Calculated properties

| compound | space group | system | theory | remark | result |
|---|---|---|---|---|---|
| hydroxylated monoclinic HfO2(-111), with 2.3 terminal OH and 2.3 bridging OH per nm² | - | reaction O-H* + O-AlMe2* → (O)2AlMe* + CH4 (later ligand exchange; following O-H* + AlMe3 → O-AlMe2* + CH4; the grafted Al is bonded to one O and one OH of the surface), 1.31 nm² cell | r2SCAN+rVV10 | not checked against measurements | reaction energy to the separated products 0.30 eV; reaction energy to separated products at the most favourable site found 0.12 eV; reaction energy with the products still adsorbed 0.12 eV; ΔE for desorption of the volatile product 0.18 eV |
| (101)-oriented α-cristobalite SiO2 with 4.9 single surface silanol groups per square nanometer | - | etch step (*O)3SiCl + HF(g) + H2O(g) → (*O)3SiF + HCl(g) + H2O(g) (HF replacing Cl, with H2O as the proton's relay), 1.63 nm² cell | transition-state theory on HSE06-D3(BJ)//r2SCAN+rVV10 with a CCSD(T) cluster correction | r2SCAN+rVV10 missed its lab check on barriers | log10 of the rate constant in s⁻¹ for reaction from the adsorbed state at 25 °C -9.3; log10 of the rate constant in s⁻¹ for reaction from the adsorbed state at 250 °C -0.1; log10 of the rate constant in s⁻¹ for reaction from the adsorbed state at 600 °C 4.8 |
| oxygen interstitial (O_i) in amorphous In-Ga oxide with In:Ga = 3:1 | - | mean over sites | HSE06 + transition-state theory with r2SCAN prefactors | a learned potential made the glass; not checked against measurements; it may sooner change its charge at some sites; a lower hop is often missed; leaves out hops that are too fast for the theory, which lowers the mean | log10 Γ for the lowest-barrier hop of the extra oxide ion, Γ in s⁻¹, q = -2, 100 °C 1.1; log10 Γ for the lowest-barrier hop of the extra oxide ion, Γ in s⁻¹, q = -2, 250 °C 4.5; log10 Γ for the lowest-barrier hop of the extra oxide ion, Γ in s⁻¹, q = -2, 400 °C 6.5 |
| monoclinic ZrO2 | P21/c | Sc on Zr's site next to Ta on Zr's site, charge -1, spin 1/2, about C1 symmetry, nucleus: O with 3 Zr at 2.15 to 2.27 Å and 1 Ta at 2.16 Å, 2.16 Å from the atom with the most spin | HSE06 hybrid DFT | - | smallest-magnitude principal value of the ¹⁷O hyperfine tensor 3.90 MHz; ¹⁷O HFC principal value Aii (second largest in magnitude) 5.43 MHz; ¹⁷O A-tensor eigenvalue of largest magnitude -6.64 MHz; core correction A1c to the ¹⁷O Fermi-contact hyperfine coupling 1.49 MHz |
| surface reaction SiH3OC(CH3)(CHC(CH3)(O))_ads → acac_ads + SiH3_ads on Ru(10-11) | - | acac: acetylacetonate | harmonic transition-state theory on RPBE//rev-vdW-DF2 | a lower, chelated state may have been missed; the path may rise further; it probably has a faster way to split; only an estimate, as no saddle converged | log10(kf/s⁻¹) at 200 °C 11.0; log10(kf/s⁻¹) at 300 °C 11.3; log10(kf/s⁻¹) at 400 °C 11.5 |
| amorphous gallium zinc oxide with an atomic Ga:Zn ratio of 1:2 | - | Zn atom (bonded to 4 O; 3.12 Å from the defect) at interstitial H (charge +1; as a hydroxyl; nearest metals Zn at 2.3 Å, Zn at 2.5 Å, Ga at 2.6 Å, Zn at 2.8 Å and Ga at 2.9 Å) | LAK on r2SCAN geometries | such values missed their lab check; a learned potential made the glass; includes a lasting rearrangement of the glass | electric quadrupole interaction constant C_Q(⁶⁷Zn) 25.9 MHz |
| bare β-Si3N4(0001) | - | C atom (in C2H5Ga; bonded to 2 H, C and Ga) of reacted GaEt3 (split into C2H5Ga (on N) and 2 × C2H5 (on Si)), coverage 0.67 per nm² | r2SCAN on r2SCAN+rVV10 geometries | the surface is metastable, as it has a lower form; other products may be lower | initial-state Bader charge of C (no core hole) -0.25 e; C Bader charge (core-hole state, incl. hole charge) -1.15 e; increase in the adsorbate's Bader electron population with the core hole (an overestimate of the charge transfer) 0.29 |
| GaN(10-10), with one NH2 on each top Ga and one H on each top N | - | N atom (in H3N2; bonded to 2 H and N; accepting an H bond from N, donating an H bond to N) of the adsorbed product of the step NH2* + N2H4 → NHNH2* + NH3, coverage 1.01 per nm² | r2SCAN+rVV10 | the product may have lower forms | shortest N–H bond length 1.01 Å; maximum N–H bond length 1.03 Å; bonded N–N distance 1.44 Å; H···A contact length of the accepted hydrogen bond (D = N) 1.91 Å; H···acceptor distance of the hydrogen bond donated to N 2.10 Å; height h above the top non-H atom of the adsorbate-free slab 0.5 Å |
| CHCHO* on Rh(100) | - | - | optB88-vdW//rev-vdW-DF2 | the same calculation in rev-vdW-DF2 missed its lab check | formation energy relative to CH4(g), H2O(g) and H2(g) 1.74 eV |
| Mo(110) with O occupying threefold hollows at half-monolayer coverage, (2×1) | - | band of the torsion of CH3 bonded to N (one mode per cell) at the reacting site after the step SiMe3(NMe2) → SiMe3* + NMe2*, 1.1 nm² cell | DFT (PBEsol) | not checked against measurements; the product may have lower forms | IIR per cell (E ⊥ surface) 0.3 km/mol |
| amorphous Ta2O5 with 4.7 OH per nm² | - | surface O atom (bonded to 2 Ta, and to Ta of the adsorbate; 1.8 Å below the adsorbate-free surface's top heavy atom) beside the adsorbed product of the step O-H* + Ta(NMe2)5 → O-Ta(NMe2)4* + HNMe2, coverage 0.79 per nm² | r2SCAN on r2SCAN+rVV10 geometries | one small patch, and a learned potential made the glass; the surface is metastable, as it has a lower form; the product may have lower forms | initial-state Bader charge of O (no core hole) -1.26 e; O Bader charge (core-hole state, incl. hole charge) -0.79 e |
| amorphous indium gallium zinc oxide with an atomic ratio of In:Ga:Zn = 5:1:6 | - | O atom (bonded to 1 In, 1 Ga and 2 Zn; 3.16 Å from the defect) at an O vacancy holding one H (charge -1; as H on metal; the missing O was bonded to 1 In, 1 Ga and 2 Zn; nearest metals Ga at 1.5 Å, Zn at 1.9 Å, In at 2.0 Å, Zn at 2.7 Å and Zn at 2.8 Å) | LAK on r2SCAN geometries | such values missed their lab check; a learned potential made the glass; it may ionize in a larger cell; metals trap two of the electrons, and in HSE06 such forms are almost never as stable as charge +1 | nuclear quadrupole coupling constant C_Q of ¹⁷O -2.98 MHz |
| amorphous indium gallium zinc oxide with an atomic ratio of In:Ga:Zn = 1:3:6 | - | O atom (bonded to 1 In and 3 Zn at 1.92 to 2.10 Å), defect-free, quenched sample 6 | LAK on r2SCAN geometries | such values missed their lab check; a learned potential made the glass | nuclear quadrupole coupling constant C_Q of ¹⁷O 2.68 MHz |
| reaction MoO2Cl2(g) + 9 SiH2I2(g) → MoSi2(s) + 2 SiI3OH(g) + 4 SiHI3(g) + SiCl2(g) + 6 H2(g) | - | - | ωB97M(2) with measured sublimation enthalpies and rev-vdW-DF2's formation energy of the solid | the same calculation in ωB97M-V missed its lab check | ΔHr at 298 K -3.79 eV |
| WBr5* + AlH2* → WBr4* + AlH2Br* on W(110) | - | - | harmonic transition-state theory on r2SCAN+rVV10//rev-vdW-DF2 | the same calculation in rev-vdW-DF2 missed its lab check on barriers; the path may rise further; a much lower path may exist; only an estimate, as no saddle converged; further bonds break past the saddle | base-10 logarithm of the per-site forward rate constant in s⁻¹ at 200 °C and unit coverages -27.1; base-10 logarithm of the per-site forward rate constant in s⁻¹ at 300 °C and unit coverages -20.1; base-10 logarithm of the per-site forward rate constant in s⁻¹ at 400 °C and unit coverages -15.1; base-10 logarithm of the per-site reverse rate constant in s⁻¹ at 300 °C and unit coverages -29.3 |
| sapphire (Al2O3) | - | P replacing O, charge +1, C1 symmetry | PBEsol at r2SCAN's lattice | - | P-O bond distance at the defect site 1.857 Å |